reduced-density amorphous InGaZnO4 (ρ = 5.53 g cm⁻³), Zn atom (bonded to 4 O at 1.92 to 2.03 Å), melt-quench model no. 4, without defects by HSE06 on r2SCAN geometries (remark: such values missed their lab check; a learned potential made the glass; the sign means little, as η is near 1) -> zinc-67 quadrupolar coupling C_Q -13.3 MHz
a-SiO2 surface at a coverage of 4.1 OH/nm², band of the bend of OH bonded to Si (mixed with the Si-O stretch of OH bonded to Si; motion of the slab's own bonds; the lower in wavenumber of 2 such; one mode per cell) at the reacting site before the step O-H* + Si(nPr)Cl3 → O-Si(nPr)Cl2* + HCl, 1.5 nm² per periodic cell by rev-vdW-DF2 (remark: not checked against measurements; one small patch, and a learned potential made the glass; less sure, as it couples to atoms that were held) -> infrared band strength per cell for out-of-plane polarisation 20 km/mol